DFT results

Crystal & System & Method & Remark & IAO partial charge on N in the ground state [e] \\
\hline
SiO2/Si3N4 & N atom (bonded to 1 H at 1.02 Å and 2 Si at 1.70 to 1.72 Å; 0.5 Å from the defect's centre; 6.6 Å into the amorphous Si3N4 from the interface) at an N dangling bond (backed by two Si) with added H (charge +1; spin moment 1 μB; 6.4 Å into the amorphous Si3N4 from the interface) in a stack & HSE & one small model of the interface & -0.90 \\
Si3N4 on the polar planes of Al0.25Ga0.75N & N atom (bonded to 1 Si at 1.87 Å, 1 Al at 1.90 Å and 2 Ga at 1.96 to 1.98 Å; 0.0 Å from the defect's centre; 0.7 Å into the Al0.25Ga0.75N from the interface at the N face (000-1) of Al0.25Ga0.75N) at an N dangling bond (backed by two Ga and one Al) (charge -1; 0.7 Å into the Al0.25Ga0.75N from the interface at the N face (000-1) of Al0.25Ga0.75N) in a stack & HSE & one small model of the interface; the defect has rebonded away from its first site & -0.94 \\
HfO2 on GaN(0001) & N atom (bonded to 4 Ga at 1.91 to 2.00 Å; 2.0 Å from the defect's centre; 1.5 Å into the GaN from the interface at the Ga face (0001) of GaN) at a Ga dangling bond (backed by three N) (charge 0; spin moment 1 μB; 0.7 Å into the GaN from the interface at the Ga face (0001) of GaN) in a stack & HSE & one small model of the interface & -0.85 \\